Simulation summary

HfF4(-111), reaction Hf* + 4 F* + Si(CH3)3(OCH3)(g) → Hf vacancy + HfF3(OCH3)(g) + SiF(CH3)3(g) at a top Hf atom (originally bonded to 6 F), 1.78 nm² cell by HSE06-D3(BJ)//r²SCAN+rVV10 (remark: r2SCAN+rVV10 missed its lab check on which materials etch) → overall reaction energy, normalised to the number of atoms removed 2.60 eV
reaction Si2H6* + F* → SiH3SiH2* + HF* on Si-terminated PtSi(011) (axes b < a < c) precovered with 5.1 F per nm², slab area 1.58 × 10⁻¹⁴ cm² per cell by rev-vdW-DF2 (remark: this method missed its lab check on clean surfaces' barriers; it may split as it lands; the surface itself rearranges; only an estimate, as no saddle converged) → activation energy Ea (reference: reactants adsorbed separately) 1.71 eV
N5Ta4 in I4/m, Mo on the Ta site (Mo_{Ta}), chemical potentials bounded by the elemental phases or spontaneous vacancy formation, competing compounds not considered by RPBE on r²SCAN geometries (remark: not checked against measurements) → defect formation energy of dissolved Mo, Ta-rich chemical potentials, bulk Mo reference 1.67 eV, defect formation energy of dissolved Mo, N-rich chemical potentials, bulk Mo reference -0.10 eV
aqueous Si-N bond scission in Si(NHSiH3)2F-NHSiH3 (a cluster representing silicon nitride) by H3PO4 in the presence of H3O⁺, microsolvated by 3 additional H2O, c(preassociated etchant) = 1 mol/L, associative path by ωB97M-V/C-PCM//B3LYP-D4 (remark: this method missed its lab check; the change with temperature is unreliable; ωB97M-V's Si-N barriers are far below those from measured etch rates) → log10(k_Eyring/s⁻¹) per bond at 80 °C with 1 mol/L pre-associated etchant 5.5, log10(k_Eyring/s⁻¹) per bond at 160 °C with 1 mol/L pre-associated etchant 5.1
amorphous InGaZnO4 of low density (5.24 g/cm³), Ga atom (bonded to 4 O; 3.56 Å from the defect) at interstitial H (charge +1; as a hydroxyl; nearest metals Ga at 2.4 Å, Ga at 2.6 Å, In at 2.8 Å, In at 3.1 Å and Zn at 3.3 Å) by r²SCAN (remark: not checked against measurements; a learned potential made the glass; includes a lasting rearrangement of the glass; without the cell's charged background, about 0.2 eV higher per unit of positive charge; with the core hole its sign may differ) → initial-state contribution to the Ga 1s binding energy shift from the average over Ga atoms in the defect-free film -0.20 eV, Ga 1s binding energy shift in the initial-state approximation, relative to the same atom without the defect -0.05 eV
wurtzite CdS (P63mc) with Br on 6.25% of the S sites (1.2×10²¹ cm⁻³), periodic array of neutral dopants, at the undoped r2SCAN+rVV10 lattice, no spin-orbit coupling by r²SCAN (remark: not checked against measurements) → EF relative to the CB edge (undoped host, equal number of excess electrons, jellium countercharge) 1.357 eV
acid-hydrolytic Si-H bond rupture in the SiH(GeH3)2-H cluster of SiGe with H3O⁺ in water, with 3 extra water molecules treated explicitly, 1 mol L⁻¹ etchant, direct pathway involving no adduct by ωB97M-V/SMD//B3LYP-D4 (remark: this method missed its lab check; probably too high, as the hydronium must stay beside the bond) → ΔE_elec of the reactant complex vs. separated reactants -24.1 kJ mol⁻¹, E_rel(TS) vs. separated reactants, Si-O forming, Si-H breaking, 3 H transferred 80.8 kJ mol⁻¹, ΔE_elec of the product complex vs. separated reactants -46.5 kJ mol⁻¹
non-crystalline Ga-Zn oxide of metal composition Ga:Zn = 1:2, Ga atom (bonded to 4 O at 1.83 to 1.86 Å) (the 2nd highest in coupling of 3 such), defect-free, melt-quenched sample 4 by r²SCAN (remark: such values missed their lab check; a learned potential made the glass) → nuclear quadrupole coupling constant C_Q of ⁷¹Ga 16.4 MHz, quadrupole asymmetry parameter η 0.43